DFT results

Task: estimate the MACE-MPA-0 (machine-learned potential) result for Ca2Li4Zn3Ga (P-4m2, #115).
Answer: lowest optical phonon frequency at Γ (imaginary shown as negative) 32.85 cm⁻¹

Task: estimate the r2SCAN meta-GGA result for TiMo3Se2Te6 (P3m1, #156).
Answer: DOS near E_F (about ±0.4 eV) 0.251 states/eV per atom